- intermediate in the gas-phase ligand-exchange reaction HfI4 + AlH(CH3)2 → HfHI3 + Al(CH3)2I, singlet, with both the old and the new bonds: ωB97X-D3(BJ) Al-I distance (bond that the reaction forms) 2.67 Å, Al-I Mayer bond order (bond that the reaction forms) 0.50